Calculated properties

- In-Ga-Zn oxide (amorphous, 3:2:1 metal atomic ratio), O atom (neighbours Ga at 1.81 Å (which has 4 O), Ga at 1.86 Å (5 O), In at 2.35 Å (6 O); 2.6 Å from the defect) at interstitial H (charge -1; as H on metal; nearest metals In at 1.8 Å, In at 1.9 Å, In at 2.7 Å, In at 3.0 Å and Zn at 3.2 Å): HSE06 on r2SCAN geometries (remark: such values missed their lab check; a learned potential made the glass; usually not the lowest form at this charge) ¹⁷O quadrupolar coupling constant C_Q -4.64 MHz, η (EFG) 0.60
- In-Ga-Zn oxide (amorphous, 2:3:1 metal atomic ratio), O atom (bonded to 2 In and 1 Ga; 3.74 Å from the defect) at an O vacancy (charge +2; the missing O was bonded to 4 In; nearest metals In at 2.0 Å, In at 2.3 Å, In at 2.3 Å, In at 2.4 Å and Ga at 3.8 Å): HSE06 on r2SCAN geometries (remark: such values missed their lab check; a learned potential made the glass; includes a lasting rearrangement of the glass) ¹⁷O quadrupolar coupling constant C_Q 6.25 MHz
- amorphous In-Ga-O with In:Ga = 1:2, O atom (bonded to 1 In and 3 Ga; to 1 In and 2 Ga without the defect; 2.34 Å from the defect) at an O vacancy (charge +2; the missing O was bonded to 3 Ga; nearest metals Ga at 2.0 Å, Ga at 2.1 Å, Ga at 2.2 Å, In at 3.2 Å and Ga at 3.7 Å): LAK on r2SCAN geometries (remark: such values missed their lab check; a learned potential made the glass; includes a lasting rearrangement of the glass) ¹⁷O quadrupolar coupling constant C_Q 3.87 MHz
- amorphous In-Ga-Zn oxide (In:Ga:Zn = 2:1:1), O atom (bonded to 3 In; 3.77 Å from the defect) at an O vacancy (charge +2; the missing O was bonded to 3 In and 1 Ga; nearest metals In at 2.2 Å, In at 2.3 Å, Ga at 2.4 Å, In at 2.5 Å and In at 3.3 Å): LAK on r2SCAN geometries (remark: such values missed their lab check; a learned potential made the glass; the sign means little, as η is near 1) ¹⁷O quadrupolar coupling constant C_Q 3.18 MHz
- In-Ga-Zn oxide (amorphous, 10:1:1 metal atomic ratio), O atom (bonded to 2 In and 1 Ga; 2.57 Å from the defect) at interstitial H (charge -1; as H on metal; nearest metals In at 1.9 Å, In at 2.0 Å, Zn at 2.5 Å, In at 3.0 Å and In at 3.6 Å): DFT-r2SCAN (remark: such values missed their lab check; a learned potential made the glass; usually not the lowest form at this charge) ¹⁷O quadrupolar coupling constant C_Q 4.76 MHz, η (EFG) 0.45
- amorphous In-Ga-Zn oxide (In:Ga:Zn = 4:1:1), O atom (bonded to 4 In; to 3 In without the defect; 3.03 Å from the defect) at interstitial H (charge -1; as H on metal; nearest metals In at 1.8 Å, In at 3.1 Å, In at 3.4 Å, In at 3.5 Å and In at 3.5 Å): DFT-r2SCAN (remark: such values missed their lab check; a learned potential made the glass; usually not the lowest form at this charge) ¹⁷O quadrupolar coupling constant C_Q 3.12 MHz, η (EFG) 0.56
- In-Ga-Zn oxide (amorphous, 2:1:3 metal atomic ratio), O atom (bonded to 4 Zn at 1.95 to 2.05 Å), defect-free, quenched sample 7: r2SCAN with semicore states (remark: such values missed their lab check; a learned potential made the glass) ¹⁷O quadrupolar coupling constant C_Q 2.04 MHz
- In-Ga-Zn oxide (amorphous, 1:4:1 metal atomic ratio), O atom (bonded to 2 In and 1 Ga at 1.87 to 2.15 Å), defect-free, quenched sample 5: LAK on r2SCAN geometries (remark: such values missed their lab check; a learned potential made the glass) ¹⁷O quadrupolar coupling constant C_Q 6.60 MHz
- amorphous Ga-Zn-O with Ga:Zn = 2:1, O atom (bonded to 2 Ga and 1 Zn; 2.53 Å from the defect) at interstitial H (charge -1; as a hydroxyl; nearest metals Ga at 2.4 Å, Zn at 2.4 Å, Zn at 2.5 Å, Ga at 3.0 Å and Ga at 3.4 Å): DFT-r2SCAN (remark: such values missed their lab check; a learned potential made the glass; metals trap two of the electrons; includes a lasting rearrangement of the glass) ¹⁷O quadrupolar coupling constant C_Q 3.22 MHz, η (EFG) 0.37
- amorphous InGaZnO4, O atom (bonded to 2 In, 1 Ga and 1 Zn; 3.44 Å from the defect) at an O vacancy with one H 3.4 Å away (charge -1; as H on metal; the missing O was bonded to 3 In and 1 Ga; the metals nearest to the vacant site are Ga at 1.5 Å, Zn at 1.9 Å, Ga at 2.2 Å, Zn at 3.2 Å and Ga at 3.3 Å): LAK on r2SCAN geometries (remark: such values missed their lab check; a learned potential made the glass; metals trap two of the electrons, and in HSE06 such forms are almost never as stable as charge +1) ¹⁷O quadrupolar coupling constant C_Q 1.88 MHz
- amorphous Ga-Zn-O with Ga:Zn = 1:2, O atom (bonded to 1 Ga and 2 Zn at 1.80 to 1.94 Å), defect-free, quenched sample 7: LAK on r2SCAN geometries (remark: such values missed their lab check; a learned potential made the glass) ¹⁷O quadrupolar coupling constant C_Q -3.39 MHz
- amorphous Ga-Zn-O with Ga:Zn = 1:5, O atom (bonded to 4 Zn; 3.50 Å from the defect) at interstitial H (charge -1; as a hydroxyl; nearest metals Zn at 2.3 Å, Zn at 2.5 Å, Zn at 2.8 Å, Zn at 3.0 Å and Zn at 3.4 Å): LAK on r2SCAN geometries (remark: such values missed their lab check; a learned potential made the glass; metals trap two of the electrons, and in HSE06 such forms are almost never as stable as charge +1; includes a lasting rearrangement of the glass) ¹⁷O quadrupolar coupling constant C_Q 3.39 MHz
- In-Ga-Zn oxide (amorphous, 1:3:6 metal atomic ratio), O atom (neighbours Ga at 1.90 Å (which has 4 O), Zn at 1.97 Å (4 O), Zn at 2.02 Å (4 O), Zn at 2.09 Å (4 O); 1.88 Å from the defect) at an O vacancy (charge +2; the missing O was bonded to 1 Ga and 2 Zn; nearest metals Zn at 1.8 Å, Ga at 2.4 Å, Zn at 2.5 Å, Zn at 2.7 Å and Ga at 2.8 Å): LAK on r2SCAN geometries (remark: such values missed their lab check; a learned potential made the glass; includes a lasting rearrangement of the glass; the sign means little, as η is near 1) ¹⁷O quadrupolar coupling constant C_Q -2.61 MHz, η (EFG) 0.90
- amorphous Ga2O3, O atom (bonded to 3 Ga; 3.18 Å from the defect) at an O vacancy with one H 2.9 Å away (charge -1; as H on metal; the missing O was bonded to 3 Ga; the metals nearest to the vacant site are Ga at 1.3 Å, Ga at 1.6 Å, Ga at 2.6 Å, Ga at 3.5 Å and Ga at 3.5 Å): DFT-r2SCAN (remark: such values missed their lab check; a learned potential made the glass; metals trap two of the electrons; the sign means little, as η is near 1) ¹⁷O quadrupolar coupling constant C_Q 5.13 MHz, η (EFG) 0.96
- In-Ga-Zn oxide (amorphous, 1:2:1 metal atomic ratio), O atom (bonded to 2 In and 1 Ga; 2.62 Å from the defect) at an O vacancy with one H 3.9 Å away (charge -1; as H on metal; the missing O was bonded to 1 In, 2 Ga and 1 Zn; the metals nearest to the vacant site are Ga at 1.8 Å, In at 2.0 Å, In at 2.2 Å, Zn at 2.5 Å and In at 3.2 Å): HSE06 on r2SCAN geometries (remark: such values missed their lab check; a learned potential made the glass; the structure isn't a minimum in HSE06; metals trap two of the electrons, and in HSE06 such forms are almost never as stable as charge +1) ¹⁷O quadrupolar coupling constant C_Q 4.89 MHz
- amorphous Ga-Zn-O with Ga:Zn = 5:1, O atom (bonded to 2 Ga; 3.69 Å from the defect) at an O vacancy holding one H (charge +1; as H on metal; the missing O was bonded to 3 Ga; nearest metals Ga at 1.8 Å, Ga at 2.3 Å, Ga at 3.1 Å, Zn at 3.1 Å and Ga at 3.5 Å): DFT-r2SCAN (remark: such values missed their lab check; a learned potential made the glass) ¹⁷O quadrupolar coupling constant C_Q -5.37 MHz, η (EFG) 0.71
- amorphous In-Ga-O with In:Ga = 1:5, O atom (bonded to 3 Ga; 2.82 Å from the defect) at an O vacancy (charge +2; the missing O was bonded to 1 In and 2 Ga; nearest metals Ga at 2.2 Å, In at 2.3 Å, Ga at 2.7 Å, Ga at 2.9 Å and Ga at 3.3 Å): HSE06 on r2SCAN geometries (remark: such values missed their lab check; a learned potential made the glass) ¹⁷O quadrupolar coupling constant C_Q 6.12 MHz
- amorphous In-Ga-O with In:Ga = 2:1, O atom (bonded to 3 In at 2.04 to 2.31 Å), defect-free, quenched sample 3: LAK on r2SCAN geometries (remark: such values missed their lab check; a learned potential made the glass) ¹⁷O quadrupolar coupling constant C_Q 5.12 MHz
- amorphous In-Zn oxide (In:Zn = 1:5), O atom (bonded to 1 In and 3 Zn; 2.22 Å from the defect) at an O vacancy (charge 0; the missing O was bonded to 4 Zn; nearest metals Zn at 1.6 Å, Zn at 1.7 Å, Zn at 1.8 Å, Zn at 2.0 Å and Zn at 3.4 Å): DFT-r2SCAN (remark: such values missed their lab check; a learned potential made the glass) ¹⁷O quadrupolar coupling constant C_Q 1.82 MHz, η (EFG) 0.50
- amorphous Ga-Zn-O with Ga:Zn = 1:1, O atom (bonded to 2 Ga and 2 Zn; 2.48 Å from the defect) at an O vacancy (charge 0; the missing O was bonded to 1 Ga and 2 Zn; nearest metals Ga at 1.5 Å, Zn at 1.8 Å, Zn at 2.1 Å, Ga at 2.8 Å and Ga at 3.3 Å): HSE06 on r2SCAN geometries (remark: such values missed their lab check; a learned potential made the glass) ¹⁷O quadrupolar coupling constant C_Q 1.86 MHz
- amorphous In2O3, O atom (bonded to 4 In; 2.62 Å from the defect) at interstitial H (charge +1; as a hydroxyl; nearest metals In at 2.6 Å, In at 2.6 Å, In at 2.6 Å, In at 2.7 Å and In at 2.8 Å): DFT-r2SCAN (remark: such values missed their lab check; a learned potential made the glass) ¹⁷O quadrupolar coupling constant C_Q -2.99 MHz, η (EFG) 0.41
- amorphous In-Zn-O with In:Zn = 5:1, O atom (of a hydroxyl; neighbours In at 2.19 Å (which has 5 O), In at 2.22 Å (6 O), In at 2.44 Å (6 O); H at 0.984 Å; 0.98 Å from the defect) at interstitial H (charge -1; as a hydroxyl; nearest metals In at 2.5 Å, In at 2.6 Å, In at 2.6 Å, In at 2.8 Å and In at 2.9 Å): DFT-r2SCAN (remark: such values missed their lab check; a learned potential made the glass; it may ionize in a larger cell; metals trap two of the electrons, and in HSE06 such forms are almost never as stable as charge +1) ¹⁷O quadrupolar coupling constant C_Q -4.32 MHz, η (EFG) 0.43
- In-Ga-Zn oxide (amorphous, 1:1:2 metal atomic ratio), O atom (bonded to 2 In and 2 Zn; 3.30 Å from the defect) at an O vacancy holding one H (charge +1; as H on metal; the missing O was bonded to 1 In, 1 Ga and 2 Zn; nearest metals Ga at 1.8 Å, Zn at 2.2 Å, In at 2.5 Å, Zn at 2.9 Å and Ga at 3.2 Å): DFT-r2SCAN (remark: such values missed their lab check; a learned potential made the glass) ¹⁷O quadrupolar coupling constant C_Q -4.64 MHz, η (EFG) 0.52
- amorphous In-Zn-O with In:Zn = 1:3, O atom (bonded to 1 In and 3 Zn; 2.81 Å from the defect) at interstitial H (charge -1; as H on metal; nearest metals Zn at 1.6 Å, Zn at 1.9 Å, In at 2.2 Å, Zn at 3.0 Å and Zn at 3.1 Å): DFT-r2SCAN (remark: such values missed their lab check; a learned potential made the glass; usually not the lowest form at this charge; the sign means little, as η is near 1) ¹⁷O quadrupolar coupling constant C_Q 1.95 MHz, η (EFG) 0.98